| Formula | Space group | Case | Method | Remark | E_rel (reference: R3 ordering, 46% unlike pairs) [meV atom⁻¹] |
|---|---|---|---|---|---|
| CdO6Sn2Zn | R3, No. 146 | ordering with R3 symmetry, 23% of pairs unlike | DFT (PBEsol) | doubtful: it includes the strain energy of another functional's geometry | 65.52 |
| Sc2InAlO6 | R3 | R3 order with 23% unlike pairs | DFT (PBE) | doubtful: it includes the strain energy of another functional's geometry | 9.265 |
| LuGa2AlO6 | R3 | R3 order with 54% unlike pairs | PBE+D3 | doubtful: it includes the strain energy of another functional's geometry | 2.343 |